First-principles data

Crystal & Symmetry & Case & Method & Mean lattice thermal conductivity κ$_{L}$ at 300 K (BTE, machine learning potential) [W/m-K] & Lattice thermal conductivity along the most conductive direction at 300 K from the Boltzmann transport equation with a machine-learned potential [W/m-K] & Lowest principal lattice thermal conductivity (LTC) at 300 K from a phonon BTE calculation with a machine learning potential (MLP) [W/m-K] & Highest-to-lowest directional ratio of lattice thermal conductivity κ$_{l}$ at 300 K obtained by solving the BTE with a machine learning potential (MLP) & Direction-averaged LTC in the isotopically pure limit at 300 K (MLP-based phonon BTE) [W/m-K] & Average phonon linewidth-to-frequency ratio at 300 K from the Boltzmann transport equation with a machine-learned interatomic potential [%] \\
\hline
SrZnSbF & P4/nmm & temperature: 300 & Boltzmann equation in PET-MAD, on a structure that the potential relaxed and DFT didn't & 2.58 & 2.94 & 1.85 & 1.59 & 2.59 & 3.1 \\
LiP$_{2}$ & P2$_{1}$/c & temperature: 300 & Boltzmann equation in PET-MAD, on a structure that the potential relaxed and DFT didn't & 10.00 & 12.46 & 6.71 & 1.86 & 10.06 & 1.0 \\
NaAuF$_{4}$ & I4/mcm & temperature: 300 & Boltzmann equation in PET-MAD, on a structure that the potential relaxed and DFT didn't & 1.78 & 1.82 & 1.70 & 1.07 & 1.78 & 4.6 \\
CaBe2As2 & P-3m1 & temperature: 300 & Boltzmann equation in PET-MAD, on a structure that the potential relaxed and DFT didn't & 23.77 & 28.20 & 14.9 & 1.89 & 24.13 & 0.7 \\
ZnBr$_{2}$ & P4$_{1}$2$_{1}$2 & temperature: 300 & Boltzmann equation in PET-MAD, on a structure that the potential relaxed and DFT didn't & 0.62 & 0.63 & 0.61 & 1.04 & 0.62 & 3.9 \\
Bi$_{2}$MgHfO$_{6}$ & P2$_{1}$/c & temperature: 300 & Boltzmann equation in PET-MAD, on a structure that the potential relaxed and DFT didn't & 1.59 & 1.84 & 1.40 & 1.31 & 1.60 & 5.5 \\
LiSrSb & Pnma & temperature: 300 & Boltzmann equation in PET-MAD, on a structure that the potential relaxed and DFT didn't & 3.30 & 4.20 & 2.53 & 1.66 & 3.34 & 2.0 \\
TbAuTe$_{2}$ & P2$_{1}$2$_{1}$2$_{1}$ & temperature: 300 & Boltzmann equation in PET-OMat, on a structure that the potential relaxed and DFT didn't & 0.68 & 0.76 & 0.61 & 1.26 & 0.68 & 3.2 \\
CaPtO$_{2}$ & C2/m & temperature: 300, grain: 20 & Boltzmann equation in PET-MAD (on a structure that the potential relaxed and DFT didn't) & 21.50 & 41.10 & 8.60 & 4.79 & 21.70 & 1.5 \\
BaSrBe$_{4}$N$_{4}$ & P4/m & temperature: 300 & Boltzmann equation in PET-OMAD (on a structure that the potential relaxed and DFT didn't) & 8.30 & 11.00 & 2.90 & 3.76 & 8.30 & 2.5 \\
Cu$_{2}$MgTiS$_{4}$ & P$\bar{4}$2m & temperature: 300 & Boltzmann equation in PET-MAD, on a structure that the potential relaxed and DFT didn't & 4.95 & 5.26 & 4.33 & 1.21 & 4.99 & 2.7 \\
BaCeN2 & P63/mmc & temperature: 300 & Boltzmann equation in PET-OMat, on a structure that the potential relaxed and DFT didn't & 2.53 & 2.92 & 2.34 & 1.25 & 2.54 & 6.3 \\
ScSbS$_{3}$ & Pnma & temperature: 300 & Boltzmann equation in PET-MAD, on a structure that the potential relaxed and DFT didn't & 2.05 & 2.25 & 1.93 & 1.16 & 2.06 & 2.8 \\
alpha-Na2S2 & P-62m & temperature: 300 & Boltzmann equation in PET-MAD (on a structure that the potential relaxed and DFT didn't) & 2.20 & 2.30 & 2.00 & 1.13 & 2.20 & 4.6 \\
PdPtSnS6 & P3m1 & temperature: 300 & Boltzmann equation in PET-MAD, on a structure that the potential relaxed and DFT didn't & 43.91 & 65.48 & 0.77 & 84.54 & 47.18 & 0.8 \\
BiNbO$_{4}$ & P2/c & temperature: 300 & Boltzmann equation in PET-OMAD (on a structure that the potential relaxed and DFT didn't) & 2.10 & 2.70 & 1.60 & 1.74 & 2.10 & 5.5 \\